Simulation summary

We ran r²SCAN+rVV10 shifted to the HSE06 gap on Rb4Ce3PuSe8 in R-3m and found that its refractive index at 589 nm (across c) is 2.22 and its refractive index at 589 nm (along c) is 2.07.
When tetragonal BaMg2Tl2 in I4/mmm is calculated with r2SCAN meta-GGA, the reflectance (450 nm) is 47 %, the reflectance (550 nm) is 58 %, the reflectance (633 nm) is 63 % and the reflectance (650 nm) is 63 %.
When rhombohedral Cs2KMn3Cl9 in R3m is calculated with r²SCAN+U+rVV10, the mean Bader basin volume (Cs) is 35.5 Å³, the mean Bader basin volume (K) is 24.3 Å³, the mean Bader basin volume (Mn) is 10.9 Å³ and the mean Bader basin volume (Cl) is 30.3 Å³.
We ran r²SCAN+rVV10 on orthorhombic CaY3Te4 in Cmmm and found that its wavelength (dip in reflectance) is 530 nm and its reflectance (dip in reflectance) is 8 %.